Calculated properties

Calculations on the lead zirconium tin oxide Pb$_{3}$Zr$_{2}$SnO$_{9}$ (P3m1) with DFT-LDA (remark: doubtful: it includes the strain energy of another functional's geometry) yield a heat of formation of -2.5 eV per atom.
With AM05, we obtain for the magnesium niobium sulfide Mg$_{4}$NbS$_{5}$ (I4/m) (remark: doubtful: it includes the strain energy of another functional's geometry) a heat of formation of -1.1 eV per atom.
With PBEsol+D4, we obtain for Cs$_{2}$KOI (P4/mmm) a volume per atom of 35 Å3/atom.
Calculations on ordered Ba$_{0.5}$Sr$_{0.5}$O$_{2}$ (Cmmm) (-1% biaxial strain in the (100) plane) with BEEF-vdW yield an energy difference ΔE with respect to the unstrained lattice of 1.610 meV/atom and an average in-plane stress (tensile positive) of -1.363 GPa.
With BEEF-vdW, we obtain for the Ca-La-Ni compound CaLaNi (Cmcm) a volume per atom of 30 Å3/atom.
Calculations on ordered MgSn$_{0.5}$Ge$_{0.5}$N$_{2}$ (Pc) with r²SCAN yield an avg. distance from Ge to its 4 NNs of 1.870 Å and an avg. distance from Sn to its 4 NNs of 2.064 Å.
With optB86b-vdW, we obtain for Au2AgAl (P4/mmm) a density of states N(E) averaged over approximately E$_{F}$ ± 0.2 eV of 0.268 states/eV per atom.
With HSE12, we obtain for the iron gallium antimonide Fe$_{3}$GaSb$_{2}$ (P6/mmm) a net magnetization of 0.0 μB per atom.
With DFT-LDA, we obtain for NbMo2C2N (Amm2) a volume per atom of 10 Å3/atom.
With HSE, we obtain for the Sr-Au-Sn compound SrAuSn$_{3}$ (I4mm) a theoretical bandgap energy of 0.0 eV.
Calculations on GeSbTe$_{3}$ (P2$_{1}$/m) with HSE (remark: doubtful) yield a density of states N(E) averaged over approximately E$_{F}$ ± 0.2 eV of 0.471 states/eV per atom.
Calculations on the lead cadmium sulfide Pb$_{2}$CdS$_{3}$ (Immm) with optB88-vdW yield a lowest zone-centre optic mode frequency (negative when imaginary) of -43.05 cm-1.
Calculations on Mg2Al2S2Se3 (P-3m1) with PET-MAD-S 1.6+D3(BJ) (machine-learned potential) yield a G$_{Hill}$ of 24.29 GPa, an E$_{VRH}$ of 61.43 GPa, an elastic modulus C$_{11}$ of 107.6 GPa, an elastic modulus C$_{12}$ of 35.59 GPa, an elastic modulus C$_{13}$ of 17.27 GPa and an elastic modulus C$_{33}$ of 59.12 GPa.
With PET-OMat-S (machine-learned potential), we obtain for the Ba-Ag-Sn compound BaAgSn$_{3}$ (I4mm) an incompressibility of 43 GPa.
Calculations on CaCo$_{2}$GeP (I4mm) with r²SCAN+rVV10 yield a volume per atom of 15 Å3/atom.
Calculations on the Pt-Ag compound PtAg$_{2}$ (I4/mmm) with HSE yield a theoretical bandgap energy of 0.0 eV.
Calculations on ordered InSe$_{0.5}$S$_{0.5}$ (R3m) with MACE-MPA-0 (machine-learned potential) yield a lowest zone-centre optic mode frequency (negative when imaginary) of 43.79 cm-1.
With DFT-LDA, we obtain for pyrite-type GeN$_{2}$ a heat of formation of -0.2 eV per atom.
With SevenNet-0 (machine-learned potential), we obtain for Be2CdZnTe4 (P3m1) a lowest zone-centre optic mode frequency (negative when imaginary) of 26.83 cm-1.
Calculations on Ti$_{3}$NbC$_{2}$N$_{2}$ (P4mm) with GGA-PBEsol yield a volume per atom of 10 Å3/atom.
When Y2O3 (Ia-3) is measured, the electronic permittivity is 3.64 and the refractive index is 1.9 (infrared). With GGA-PBEsol, we obtain for Gd2S3-type Y$_{2}$O$_{3}$ a lowest zone-centre optic mode frequency (negative when imaginary) of 73.20 cm-1, an average ε$_{∞}$ of 4.844 and a polarization-averaged long-wavelength refractive index of 2.201.
Calculations on the sodium phosphide NaP$_{3}$ (R$\bar{3}$m) with GGA-PBEsol yield a volume per atom of 30 Å3/atom.
With DFT-LDA, we obtain for ordered Hg$_{0.75}$Zn$_{0.25}$Te (I$\bar{4}$2m) an incompressibility of 48 GPa.
With r²SCAN, we obtain for Cs$_{2}$SeI$_{4}$ (I4/mmm) (+1.5% biaxial strain in the (001) plane) an energy difference ΔE with respect to the unstrained lattice of 0.866 meV/atom and an average in-plane stress (tensile positive) of 0.165 GPa.